optB88-vdW gives CsRb4I4Cl (space group Immm) (remark: doubtful: it includes the strain energy of another functional's geometry) an energy of formation of -1.91 eV per atom.
HSE gives WCaO4 (space group P2/c, monoclinic) a computed smallest direct gap of 5.105 eV.
r²SCAN predicts that MnSi2 (space group P6222, hexagonal) has an energy of formation of -0.14 eV per atom.
MS2 gives Ga2Al2N3Sb (space group P3m1) (at 5 GPa) a computed band gap of 0.00 eV.
GGA-PBEsol predicts that TiSi3C4 (space group Amm2) has an energy of formation of -0.13 eV per atom.
optB88-vdW predicts that Ta3CuAl2 (space group Pm) has a computed band gap of 0.00 eV.
optB88-vdW gives ZnPdZr4 (space group P4/mmm, tetragonal) a density of states within about 0.2 eV of the Fermi level of 0.697 states/eV per atom.
r²SCAN gives GaB2NP2 (space group P3m1, trigonal) a hole mass (harmonic mean over directions) of 0.362 m_e.